At the DFT-LDA level, H6O2ICl [R3m] (remark: doubtful: it relaxed to a cell whose proportions differ from the given one's by over 8%) shows a mean atomic volume of 12 Å³ per atom.